Calculated properties

gaseous NbF3Cl2, name: dichlorotrifluoroniobium by binary-encounter-Bethe (BEB) theory on G0W0 levels//ωB97X-D3(BJ) (remark: not checked against measurements) => total electron-impact ionization cross section at 15 eV 0.659 Å², total electron-impact ionization cross section at 20 eV 3.39 Å², total electron-impact ionization cross section at 30 eV 7.74 Å², total electron-impact ionization cross section at 50 eV 11.8 Å², total electron-impact ionization cross section at 70 eV 13.2 Å², total electron-impact ionization cross section at 100 eV 13.4 Å²
gaseous AlHCl2, name: dichlorohydridoaluminium by binary-encounter-Bethe (BEB) theory on G0W0 levels//ωB97X-D3(BJ) (remark: not checked against measurements) => total electron-impact ionization cross section at 15 eV 1.23 Å², total electron-impact ionization cross section at 20 eV 3.88 Å², total electron-impact ionization cross section at 30 eV 7.21 Å², total electron-impact ionization cross section at 50 eV 9.59 Å², total electron-impact ionization cross section at 70 eV 9.86 Å², total electron-impact ionization cross section at 100 eV 9.31 Å²
gaseous Ti(CF3)4, name: tetrakis(trifluoromethyl)titanium by binary-encounter-Bethe (BEB) theory on G0W0 levels//ωB97X-D3(BJ) (remark: not checked against measurements) => total electron-impact ionization cross section at 15 eV 0.562 Å², total electron-impact ionization cross section at 20 eV 2.88 Å², total electron-impact ionization cross section at 30 eV 9.63 Å², total electron-impact ionization cross section at 50 eV 17.4 Å², total electron-impact ionization cross section at 70 eV 21.0 Å², total electron-impact ionization cross section at 100 eV 22.8 Å²